MFM capacitor at V = 0 (film: Pca21 Hf0.5Zr0.5O2 (001), both electrodes: W (110)), 8 cation planes thick, ordered alloy, bcc W strained to fit the film, abrupt single-domain model, polarization counted from cubic fluorite, with Hf in place of all the outermost cations at its top interface, polarized toward the top interface; r2SCAN+rVV10 (remark: not checked against measurements); shift of the top interface's electron barrier from the stoichiometric interface's: -0.05 eV
polar Pca2_1 Hf0.5Zr0.5O2(001) slab between the Ta faces of two TaN(111) electrodes shorted together, 8 cation layers thick, ordered alloy, rock-salt TaN strained to match the film, abrupt interfaces, single domain, polarization referenced to cubic fluorite, 1/2 extra O per outermost cation at the top interface, polarization pointing toward that interface; TASK on r2SCAN+rVV10 geometries (remark: not checked against measurements; an electrode reconstructed; an electrode reconstructed in the reference capacitor); shift of the top interface's electron barrier from the stoichiometric interface's: -0.84 eV